DFT results

[DFT (PBEsol)] SnInScSiO7 in P1: formation energy = -2.40 eV/atom
[DFT (PBE)] Sn3HfTi2O9 in P4mm: formation energy = -2.32 eV/atom
[PET-OMAD-S (machine-learned potential)] SnSiS4 in I-4: formation energy = -0.51 eV/atom
[PBEsol+D3(BJ)] stannite GaZn2CuSe4: formation energy = -0.50 eV/atom